Formula & Functional & Remark & Result \\
\hline
LiF(100) [Fm-3m]/Cu2CdSnTe4(001) [I-42m] heterostructure & r²SCAN+rVV10 with HSE06 band edges & - & valence band offset of LiF with respect to Cu2CdSnTe4 -4.93 eV; conduction band offset of LiF with respect to Cu2CdSnTe4 6.40 eV \\
SrGd2O4(100) [Pnma]/Al4C3(0001) [R-3m] heterostructure & r²SCAN+rVV10 with HSE06 band edges & 4f levels left out & valence band offset of SrGd2O4 with respect to Al4C3 -1.48 eV; conduction band offset of SrGd2O4 with respect to Al4C3 1.47 eV \\
Sr3As4(010) [Fdd2]/CaMg2Bi2(01-11) [P-3m1] heterostructure, fit 2 & r²SCAN+rVV10 with HSE06 band edges & - & valence band offset of Sr3As4 with respect to CaMg2Bi2 -0.663 eV; conduction band offset of Sr3As4 with respect to CaMg2Bi2 -0.103 eV \\
LiCoO2(0001) [R-3m]/CuInS2(103) [I-42d] heterostructure & r²SCAN+rVV10 with HSE06 band edges & - & valence band offset of LiCoO2 with respect to CuInS2 -0.706 eV; conduction band offset of LiCoO2 with respect to CuInS2 2.36 eV \\
Fe2O3(0001) [R-3c]/Cr2O3(0001) [R-3c] heterostructure & r²SCAN+rVV10 with HSE06 band edges & - & valence band offset of Fe2O3 with respect to Cr2O3 -0.362 eV; conduction band offset of Fe2O3 with respect to Cr2O3 -1.46 eV \\
SrZn2As2(0001) [P-3m1]/ZrS2(0001) [P-3m1] heterostructure & r²SCAN+rVV10 with HSE06 band edges & - & valence band offset of SrZn2As2 with respect to ZrS2 1.46 eV; conduction band offset of SrZn2As2 with respect to ZrS2 0.877 eV \\
CaBr2(010) [Pnnm]/CuInSe2(101) [I-42d] heterostructure & r²SCAN+rVV10 with HSE06 band edges & - & valence band offset of CaBr2 with respect to CuInSe2 -2.23 eV; conduction band offset of CaBr2 with respect to CuInSe2 2.91 eV \\
Fd-3m ZnGa2O4(100) on Fm-3m SrS(100) & r²SCAN+rVV10 with HSE06 band edges & - & valence band offset of ZnGa2O4 with respect to SrS -2.12 eV; conduction band offset of ZnGa2O4 with respect to SrS -1.12 eV \\
NaN3(01-12) [R-3m]/MgF2(101) [P4_2/mnm] heterostructure, fit 2 & r²SCAN+rVV10 with HSE06 band edges & - & valence band offset of NaN3 with respect to MgF2 3.98 eV; conduction band offset of NaN3 with respect to MgF2 -0.419 eV \\
Ba2ZrS4(001) [I4/mmm]/Si(100) [Fd-3m] heterostructure, fit 3 & r²SCAN+rVV10 with HSE06 band edges & - & valence band offset of Ba2ZrS4 with respect to Si -1.60 eV; conduction band offset of Ba2ZrS4 with respect to Si -1.35 eV \\
HfO2(100) [P4_2/nmc]/ZnTe(110) [F-43m] heterostructure & r²SCAN+rVV10 with HSE06 band edges & - & valence band offset of HfO2 with respect to ZnTe -3.26 eV; conduction band offset of HfO2 with respect to ZnTe 1.01 eV \\
Gd2O3(110) [Ia-3]/BaSrTi2O6(100) [I4mm] [perovskite (110)] heterostructure & r²SCAN+rVV10 with HSE06 band edges & 4f levels left out & valence band offset of Gd2O3 with respect to BaSrTi2O6 0.0205 eV; conduction band offset of Gd2O3 with respect to BaSrTi2O6 2.11 eV \\
Sr2B2O5(001) [P2_1/c]/CdF2(110) [Fm-3m] heterostructure & r²SCAN+rVV10 with HSE06 band edges & - & valence band offset of Sr2B2O5 with respect to CdF2 2.11 eV; conduction band offset of Sr2B2O5 with respect to CdF2 3.06 eV \\
BaSe(100) [Fm-3m]/AgScO2(01-12) [R-3m] heterostructure & r²SCAN+rVV10 with HSE06 band edges & - & valence band offset of BaSe with respect to AgScO2 1.06 eV; conduction band offset of BaSe with respect to AgScO2 0.205 eV \\
La2SiO5(010) [P2_1/c]/DyNiSb(100) [F-43m] heterostructure & r²SCAN+rVV10 with HSE06 band edges & 4f levels left out & valence band offset of La2SiO5 with respect to DyNiSb -3.98 eV; conduction band offset of La2SiO5 with respect to DyNiSb 1.83 eV \\
Fm-3m Na2Se(111) on R-3 SbI3(0001) & r²SCAN+rVV10 with HSE06 band edges & - & valence band offset of Na2Se with respect to SbI3 1.18 eV; conduction band offset of Na2Se with respect to SbI3 1.94 eV \\
Si2N2O(100) [Cmc2_1]/SiS2(100) [Ibam] heterostructure & r²SCAN+rVV10 with HSE06 band edges & - & valence band offset of Si2N2O with respect to SiS2 -1.38 eV; conduction band offset of Si2N2O with respect to SiS2 1.40 eV \\
MoSe2(0001) [P6_3/mmc]/SiO2(100) [P4_32_12] heterostructure & r²SCAN+rVV10 with HSE06 band edges & - & valence band offset of MoSe2 with respect to SiO2 2.97 eV; conduction band offset of MoSe2 with respect to SiO2 -3.22 eV \\
LaNbO4(22-1) [C2/c]/RbYS2(0001) [R-3m] heterostructure & r²SCAN+rVV10 with HSE06 band edges & - & valence band offset of LaNbO4 with respect to RbYS2 -4.46 eV; conduction band offset of LaNbO4 with respect to RbYS2 -2.42 eV \\
LiZnP(110) [F-43m]/NaInSe2(10-14) [R-3m] heterostructure & r²SCAN+rVV10 with HSE06 band edges & - & valence band offset of LiZnP with respect to NaInSe2 1.17 eV; conduction band offset of LiZnP with respect to NaInSe2 1.24 eV \\
PbSe(100) [Fm-3m]/RbH(100) [Fm-3m] heterostructure & r²SCAN+rVV10 with HSE06 band edges & - & valence band offset of PbSe with respect to RbH 1.80 eV; conduction band offset of PbSe with respect to RbH -1.79 eV \\
GeSe(100) [Pnma]/RbH(110) [Fm-3m] heterostructure & r²SCAN+rVV10 with HSE06 band edges & - & valence band offset of GeSe with respect to RbH 1.59 eV; conduction band offset of GeSe with respect to RbH -0.985 eV \\
Rb3AuO(110) [Pm-3m]/HgCdTe2(100) [P-4m2] [zincblende (110)] heterostructure & r²SCAN+rVV10 with HSE06 band edges & - & valence band offset of Rb3AuO with respect to HgCdTe2 0.308 eV; conduction band offset of Rb3AuO with respect to HgCdTe2 0.848 eV \\
P-3m1 SnS2(0001) on P-6m2 InSe(0001) & r²SCAN+rVV10 with HSE06 band edges & - & valence band offset of SnS2 with respect to InSe -1.48 eV; conduction band offset of SnS2 with respect to InSe -0.301 eV \\
AlN(11-20) [P6_3mc]/MgTiO3(01-12) [R-3] heterostructure & r²SCAN+rVV10 with HSE06 band edges & - & valence band offset of AlN with respect to MgTiO3 1.30 eV; conduction band offset of AlN with respect to MgTiO3 1.68 eV \\
SrS2(100) [I4/mcm]/Bi2Te3(0001) [R-3m] heterostructure & r²SCAN+rVV10 with HSE06 band edges & - & valence band offset of SrS2 with respect to Bi2Te3 0.308 eV; conduction band offset of SrS2 with respect to Bi2Te3 2.42 eV \\
HfGeTe4(010) [Cmc2_1]/Rb2S(110) [Fm-3m] heterostructure & r²SCAN+rVV10 with HSE06 band edges & - & valence band offset of HfGeTe4 with respect to Rb2S 1.11 eV; conduction band offset of HfGeTe4 with respect to Rb2S -1.20 eV \\
P4/nmm AcOBr(001) on I-42m Cu2HgSiTe4(001) & r²SCAN+rVV10 with HSE06 band edges & - & valence band offset of AcOBr with respect to Cu2HgSiTe4 -2.70 eV; conduction band offset of AcOBr with respect to Cu2HgSiTe4 1.79 eV \\
InGaAs2(100) [P-4m2] [zincblende (110)]/BaMgF4(010) [Cmc2_1] heterostructure & r²SCAN+rVV10 with HSE06 band edges & - & valence band offset of InGaAs2 with respect to BaMgF4 6.16 eV; conduction band offset of InGaAs2 with respect to BaMgF4 -2.74 eV \\
ZnSe(110) [F-43m]/NaCl(110) [Fm-3m] heterostructure, fit 3 & r²SCAN+rVV10 with HSE06 band edges & - & valence band offset of ZnSe with respect to NaCl 2.80 eV; conduction band offset of ZnSe with respect to NaCl -1.54 eV \\
As2Te3(001) [C2/m]/CaMg2As2(0001) [P-3m1] heterostructure & r²SCAN+rVV10 with HSE06 band edges & - & valence band offset of As2Te3 with respect to CaMg2As2 -0.206 eV; conduction band offset of As2Te3 with respect to CaMg2As2 -1.38 eV \\
I4/mmm Ca4As2O(001) on Fm-3m MgO(100) & r²SCAN+rVV10 with HSE06 band edges & - & valence band offset of Ca4As2O with respect to MgO 2.84 eV; conduction band offset of Ca4As2O with respect to MgO -1.99 eV \\